r2SCAN+rVV10 predicts that the band of the antisymmetric C-H stretch of CH3 bonded to Al (2 modes per cell) at the reacting site after the step AlMe2* → AlMe* + Me* (earlier: AlMe3 monomer dissociates at its bond to Me) on bare a-InGaZnO$_4$ (1.2 nm² cell) (remark: such values missed their lab check in r2SCAN+rVV10; one small patch, and a learned potential made the glass; the product may have lower forms) has a harmonic wavenumber of the lowest mode in the band of 3073 cm-1 and a highest harmonic normal-mode frequency within the band of 3094 cm-1.
HSE06 predicts that an interfacial Si vacancy (V_Si) at SiO$_2$/Si(001), model 3 (2.1 Å into the Si from interface 1, at a site bonded to 4 Si) (remark: one site in one model; the defect moves or rebonds away from this site; includes a wider rearrangement of the stack; its rebonding leaves an atom further out short of a bond; this method missed its lab check) has a U_eff (q = +1) of 0.56 eV, a U_eff (q = 0) of 0.27 eV and a U_eff (q = -1) of 0.71 eV.